First-principles data

HSE06 gives a (101) thin film of Ti3Ir2Pt (film thickness ca. 11 Å, Miller indices {301} in the underlying tetragonal lattice, Rh substitution at the outermost Ir positions) a computed energy gap of 0.00 eV.

HSE06 gives Cd replacing Bi in cesium nonachlorodibismuthate (Cs3Bi2Cl9) in P321 (1 out of 4) (remark: doubtful) a net spin magnetization integrated over the cell of 1 Bohr magnetons.